compound; symmetry; case; functional; remark; result
gaseous SiMe2(OEt)2; -; name: diethoxydimethylsilane; B2GP-PLYP-D3(BJ)//ωB97X-D3(BJ); not checked against measurements; "IE_v 10.10 eV; ionization energy (adiabatic) 9.09 eV"
Ta(NH3)Cl2*-to-Ta(HCl)(NH2)Cl* step on an ε-TaN(10-11) slab terminated by N atoms; -; -; optB88-vdW//rev-vdW-DF2; this method puts whole depositions too far uphill; reaction energy for separately adsorbed reactants and products 1.26 eV
trimethylaluminum on Ge(100)(2×1) with each dimer atom capped by one H; -; adsorbed as the whole molecule, 0.78 per square nanometre; r²SCAN+rVV10; not checked against measurements; adsorption energy with respect to half a free trimethylaluminum dimer -0.02 eV
beta-Si3N4; P63/m; B on Si's site next to C on Si's site, in its lowest form at each charge; DFT-r2SCAN; "the pair may not be bound; not checked against measurements"; "lowest principal elastic dipole moment at charge -1 and EF = Ev (positive sign: defect expands the lattice) -29.1 eV; elastic dipole P_mid (intermediate eigenvalue, positive for outward expansion of the crystal), charge -1, EF = VBM -27.8 eV; maximum eigenvalue of the elastic dipole tensor Pij for q = -1 and EF = E_VBM (positive = expansive) -26.9 eV"
PH(NCO)⁻ formation by electron attachment to gas-phase PH2(NCO) with loss of a neutral hydrogen atom; -; -; r²SCAN-D4//ωB97X-D3(BJ); not checked against measurements; thermodynamic energy threshold E_thr at 0 K 1.67 eV
In-Ga-Zn oxide (amorphous, 1:1:4 metal atomic ratio); -; "O atom (bonded to 1 In, 1 Ga and 1 Zn; 2.92 Å from the defect) at interstitial H (charge +1; as a hydroxyl; nearest metals Ga at 2.5 Å, Zn at 2.5 Å, Zn at 2.5 Å, Zn at 2.6 Å and Zn at 2.9 Å)"; DFT-r2SCAN; "such values missed their lab check; a learned potential made the glass"; "C_Q(¹⁷O) -3.95 MHz; EFG asymmetry parameter η 0.83"
melt-quenched amorphous InGaZnO4 (quench rate 3 K/ps); -; "O atom (bonded to 2 In, 1 Ga and 1 Zn; 3.03 Å from the defect) at interstitial H (charge -1; as H on metal; nearest metals Zn at 1.5 Å, Ga at 2.5 Å, Ga at 2.7 Å, In at 2.9 Å and Ga at 3.0 Å)"; DFT-r2SCAN; "not checked against measurements; a learned potential made the glass; usually not the lowest form at this charge; includes a lasting rearrangement of the glass; without the cell's charged background, about 0.2 eV higher per unit of positive charge; with the core hole its sign may differ"; "initial-state O 1s core-level binding energy shift relative to the O average in the defect-free film 0.37 eV; O 1s binding energy shift in the initial-state approximation, relative to the same atom without the defect 0.19 eV"
the gas-phase dissociation AlCl2(NH2) → AlCl(NH2) + Cl; -; -; B2GP-PLYP-D3(BJ)//ωB97X-D3(BJ); not checked against measurements; energy required to break the bond at T = 0 K 5.04 eV
gas-phase dissociation Ga(allyl)Me2⁻ → Ga(allyl)Me⁻ + CH3; -; -; ωB97M-V//ωB97X-D3(BJ); not checked against measurements; ΔE of dissociation at 0 K 1.95 eV
gas-phase dissociation AcOMe⁻ (in loosely held pieces) → CH3OCO + CH3⁻; -; parent molecule: methyl acetate; ωB97M-V//ωB97X-D3(BJ); "not checked against measurements; the ion is at best metastable"; ΔE of dissociation at 0 K 3.65 eV
pristine TiN(100) surface; -; reaction MoF6 → MoF5* + F* (dissociative adsorption), cell cross-section 1.16 nm² parallel to the surface; rev-vdW-DF2//r²SCAN+rVV10; "not checked against measurements; its electronic state is in doubt"; adsorption energy before reaction (negative if bound) -3.97 eV
gas-phase dissociative electron attachment e⁻ + ZnCl2(NHMe2) → ZnCl(NHMe2)⁻ (as loosely held pieces) + Cl; -; -; PBE0-D3(BJ)//ωB97X-D3(BJ); not checked against measurements; thermodynamic energy threshold E_thr at 0 K 2.94 eV
BH3(ads) → BH2(ads) + H(ads) on Mo(110) at a Br precoverage of 6.2 nm⁻²; -; 1.12 nm² of surface per periodic cell; r²SCAN+rVV10//rev-vdW-DF2; the same calculation in rev-vdW-DF2 missed its lab check on clean surfaces' barriers; "activation energy (Ea) relative to the adsorbed reactant state 0.08 eV; reverse barrier height, Eb,rev, from products at infinite separation on the surface 0.46 eV; coverage-induced shift of the transition-state energy from its clean-surface value, both relative to the gas phase 0.43 eV"
AlCl* → Al* + Cl* on Ir(111); -; -; harmonic transition-state theory on r²SCAN+rVV10//rev-vdW-DF2; the same calculation in rev-vdW-DF2 missed its lab check on barriers; "log10 k_fwd (s⁻¹) at 200 °C -2.1; log10 k_fwd (s⁻¹) at 300 °C 0.4; log10 k_fwd (s⁻¹) at 400 °C 2.2; log10 of the reverse rate constant in s⁻¹ at 300 °C, per site at unit coverages 9.8; log10 of the reaction probability per incident gas molecule at 300 °C 0.0"
tetragonal (P42/nmc) phase of ZrO2 doped with Er on 6.25% of cation sites, with 1.56% of the O sites vacant for charge compensation; -; polar-phase (001) in-plane lattice, ε∥ = 0%, this phase in its lowest-energy epitaxial orientation, single quasirandom Zr30Er2O63 supercell; DFT-r2SCAN; the same calculation in r2SCAN+rVV10 missed its lab check; "mean static dielectric constant at fixed strain 52.1; strain-clamped static relative permittivity normal to the film, fourfold axis perpendicular to the film normal 69.7; lowest principal low-frequency permittivity at constant strain, electronic plus ionic 19.8; intermediate principal low-frequency dielectric constant at constant strain, ionic plus electronic 61.2; largest principal static dielectric constant at fixed strain 75.3"
gaseous W(C2H4)(CO)5; -; name: pentacarbonyl(ethylene)tungsten; PBE0-D3(BJ)//ωB97X-D3(BJ); "not checked against measurements; the ion is at best metastable"; "adiabatic EA 0.56 eV; vertical detachment energy (VDE) of the anion 1.15 eV"
gas-phase dissociative ionization e⁻ + AlH2Me → AlH2⁺ + CH3 + 2 e⁻; -; -; ωB97M-V//ωB97X-D3(BJ); not checked against measurements; thermodynamic energy threshold E_thr at 0 K 10.56 eV
a-Al2O3 surface covered with fluorine at 7.2 atoms/nm²; -; reaction MoOCl4 → MoOCl3* + Cl*, cell footprint 1.11 nm²; HSE06-D3(BJ)//r²SCAN+rVV10; "r2SCAN+rVV10 missed its lab check on barriers; one patch of a glass that a learned potential made; the slab has a lower form"; energy of the transition state with respect to the separated reactants -0.94 eV
solid Sn(C17H31N2)Cl (C17H31N2 has SMILES CCCCC(=NC1CCCCC1)[N-]C1CCCCC1); -; molecular crystal, space group Cmc21, 2 formula units per primitive cell; rev-vdW-DF2; "this method missed its lab check on differences between like compounds; this functional's sublimation energies depend on the pseudopotentials"; "magnitude of the static lattice energy (vibrations neglected) 145.6 kJ/mol; enthalpy of sublimation at 298 K, estimated as the static sublimation energy minus 2RT 140.6 kJ/mol; E(unrelaxed isolated molecule) − E(crystal per molecule) 159.5 kJ/mol; molecular relaxation energy (gas-phase minimum minus isolated molecule at its crystal geometry) -13.9 kJ/mol"
Al3Sc; Pm-3m; freestanding 1.89 nm thick membrane with (111) surface orientation, made, 8 atomic layers thick, top surface covered by an ordered fluorine overlayer at 3.5 atoms nm⁻²; DFT-r2SCAN; not checked against measurements; [E(slab + n F) − E(slab) − (n/2) E(F2)]/n without ZPE -4.64 eV
gaseous GeMe2(OMe)2; -; name: dimethoxydimethylgermane; B2GP-PLYP-D3(BJ)//ωB97X-D3(BJ); not checked against measurements; "IE_v 9.82 eV; ionization energy (adiabatic) 9.11 eV"
solid VF5; -; chain structure, space group Pnma, 8 formula units per primitive cell; rev-vdW-DF2; -; "mass density 2.865 g cm⁻³; shortest unit-cell edge 5.449 Å; length of the second-longest crystallographic axis 7.488 Å; maximum lattice parameter, max(a, b, c) 16.583 Å"
H_i in a-In-Sn-O (In:Sn = 9:1); -; 153-atom model no. 5, EF = E_CBM, chemical potential from ½H2; DFT-r2SCAN; "a learned potential made the glass; the activation energy is too high, to judge by measurements"; formation plus migration energy for long-range diffusion, from the lowest-energy site, charge state +1 -0.39 eV
Ru; P63/mmc; P diffusing interstitially, at the highest-energy transition state for diffusion along [001], P coordinated by 3 Ru; DFT-r2SCAN; -; "shortest P-Ru interatomic distance 2.02 Å; separation of the phosphorus atom from the closest ideal P-neighboring ruthenium lattice site 1.56 Å; site-to-site distance d for the P jump 2.13 Å"